{"formula": "InRh2Mg", "sg": "R-3m, rhombohedral", "xc": "r2SCAN+rVV10", "calculated band gap [eV]": 0.00}